Simulation summary

Within r2SCAN, CdInAsS [R3m] is found to have a crystallographic density Dx of 5.13 g cm⁻³, a decomposition energy ΔEd (compound minus competing phases) of 20 meV per atom and an E_coh per atom of 2.90 eV per atom.

Within r2SCAN, the LaMg6In6 (001) surface [Immm] is found to have a specific surface energy of 0.6 J m⁻².

AgBF4 [Pnma] was studied in AFQMC on the volume (against r2SCAN+rVV10), where its AFQMC volume correction equals 5.4 %.

A15 V3Si [Pm-3n] was studied in r2SCAN, where its increase in Raman shift of the highest-energy Raman-allowed mode under a linear compression of 1% equals 12.3 cm⁻¹.

Within r2SCAN, Sc3Mg4Al [I4/mmm] is found to have a mean atomic volume of 22 Å³ per atom.

rock-salt NbC was studied in r2SCAN, where its magnetic moment per atom equals 0.0 μB/atom.

Mo2O4(P2O7) [Pnma] was studied in r2SCAN+U, where its ΔHf equals -2.1 eV per atom.

SiSe [Cmc21] was studied in ensemble Monte Carlo (on r2SCAN's valleys corrected by HSE06) (remark: with imaginary phonons left out), where its relative decrease in electron velocity between the peak-velocity field and twice that field equals 12 %, its peak electron drift velocity equals 0.79 10⁷ cm/s, its applied field needed to bring electrons to 90% of their highest drift velocity equals 83 kV/cm, its μe along the field (Monte Carlo) equals 130 cm²/(V s), its average electron energy at 100 kV/cm equals 0.129 eV and its mean electron velocity over the first 50 nm of travel (E = 100 kV/cm) equals 0.80 10⁷ cm/s.

SrCd3O4 [Cmmm] was studied in r2SCAN0, where its magnetic moment per atom equals 0.0 μB/atom.

the Nb3Pd (111) surface [Pm-3n] was studied in r2SCAN, where its specific surface energy equals 2.4 J m⁻².

the GdCo4B4 (001) surface [P42/nmc] was studied in r2SCAN, where its specific surface energy equals 2.2 J m⁻².

Ga4SnSb2Te [I-42m] was studied in perturbation theory (r2SCAN), where its electronic dielectric constant supplied to AMSET equals 15.7.

Within r2SCAN, Ca2AgIn [Pmma] is found to have a ΔHf of -0.4 eV per atom.

Sr3Ru2O9 [P-1] was studied in r2SCAN with independent particles and HSE06's gap, at long wavelengths, where its zero-frequency birefringence at the independent-particle level equals 0.161 and its n(0) (IPA) equals 2.32.

Ca3Mg2Fe(CO3)6 [P-1] was studied in r2SCAN+U, where its crystallographic density Dx equals 3.01 g cm⁻³ and its decomposition energy ΔEd (compound minus competing phases) equals 0 meV per atom.

Within HSE06, GdV2O4 [Pnma] is found to have a magnetic moment per atom of 0.0 μB/atom.

Within a learned potential, harmonic, on a structure that the potential relaxed and DFT didn't, Ti3O3N2 [Cmcm] is found to have a frequency of the softest zone-centre optic mode with a machine-learning interatomic potential (negative when imaginary) of 138 cm⁻¹, a highest Γ-point phonon frequency without LO-TO splitting (machine-learning potential) of 768 cm⁻¹, a lowest phonon frequency at cell-doubling wavevectors from a machine-learning potential (negative if imaginary) of 78 cm⁻¹, a most negative phonon frequency (MLIP, 0 if no imaginary modes) of 0 cm⁻¹, a highest phonon wavenumber calculated with a machine-learning force field of 950 cm⁻¹ and a ⟨ωph⟩ (ML potential) of 417 cm⁻¹.

CsMgAlF6 [Imma] was studied in an optimally tuned hybrid (PBE-based, with a spin-orbit correction), where its calculated lowest direct band gap minus fundamental band gap from the optimally tuned hybrid equals 0.10 eV.

Within HSE06, Mg2CdZnO4 [I-42m] is found to have a highest principal lattice thermal conductivity at 300 K from the Peierls–Boltzmann equation with the HSE06 hybrid functional of 27.99 W/m-K.

GaSi2P [R3m] was studied in full matrix elements in PBEsol, on HSE06's bands, where its hole mobility μh (full matrix elements) equals 480 cm²/(V s).

Within r2SCAN, PbZrO4 [P2/c] is found to have a mean atomic volume of 13 Å³ per atom.

Within r2SCAN, Mo4Ru [R-3m] is found to have a magnetic moment per atom of 0.0 μB/atom.

the MnCo3Ga4 (111) surface [P4/mmm] was studied in r2SCAN, where its specific surface energy equals 1.6 J m⁻².

Within DD-RSH-CAM with spin-orbit coupling, orthorhombic LiInS2 is found to have a calculated electronic band gap of 4.1 eV. Experimentally, it has a band gap of 3.57 eV (orthorhombic).

Within r2SCAN, tetragonal PbTiO3 [P4mm] is found to have a magnetic moment per atom of 0.0 μB/atom.

C14 HfCr2 was studied in r2SCAN, where its mean atomic volume equals 15 Å³ per atom.

Sc4SiS2 [Cmc21] was studied in isotropic Eliashberg theory in r2SCAN, where its isotropic Eliashberg Tc (r2SCAN, SOC-corrected where applicable) equals 0.2 K.

Mg2GaAsN4 [Pmn21] was studied in HSE06, where its magnetic moment per atom equals 0.0 μB/atom.

Ca3ZnAl [Cmcm] was studied in r2SCAN, from the optical spectrum, where its ħω_p (Drude) equals 3.81 eV.

Within r2SCAN, Ce3Te4 [I-43d] is found to have a mean atomic volume of 32 Å³ per atom.

Within Boltzmann equation in r2SCAN, with H's mass set to 40, cotunnite-type BaH2 (temperature: 300, mass of: H, mass: 40.0) is found to have an average lattice thermal conductivity at 300 K (BTE, r2SCAN) with the atomic mass of one element changed of 1.84 W/m-K, a r2SCAN Boltzmann-transport lattice thermal conductivity κl along the best-conducting direction at 300 K after mass substitution on one element of 1.88 W/m-K, a lattice thermal conductivity along the least conductive direction at 300 K (BTE, r2SCAN, one element's atomic mass modified) of 1.79 W/m-K, a κ_lat anisotropy ratio (max/min) at 300 K from the r2SCAN phonon BTE with mass substitution on a single element of 1.05, a r2SCAN BTE isotope-pure κph at T = 300 K, averaged over directions, with one element assigned a different mass of 1.85 W/m-K and an average frequency-normalised phonon broadening at 300 K from Boltzmann transport in r2SCAN with a modified mass for one element of 2.00 %.

Ba2P2Se6 [P21/c] was studied in Boltzmann equation in the hybrid HSE06, where its fractional contribution of the wave-like channel to κph at T = 300 K (BTE, HSE06 force constants) equals 15.34 %, its lattice thermal conductivity anisotropy ratio κ_max/κ_min at 300 K (BTE, HSE06) equals 1.53, its lattice thermal conductivity along the least conductive direction at 300 K (BTE, HSE06) equals 0.63 W/m-K, its average phonon linewidth-to-frequency ratio at 300 K from the Boltzmann transport equation with HSE06 equals 3.05 % and its κl,avg (HSE06, T = 300 K) equals 0.751 W/m-K.